Mo3ReS5Se3 (P3m1) (+3% uniaxial strain along [1-100]) was studied in PBE+D3(BJ), where its density of states within about 0.4 eV of the Fermi level equals 0.238 states/eV per atom, its spin polarisation near the Fermi level equals 14.08 %, its largest spin moment on one atom equals 0.296 μB, its energy relative to the unstrained cell equals 6.927 meV/atom and its uniaxial stress, positive in tension equals 3.983 GPa.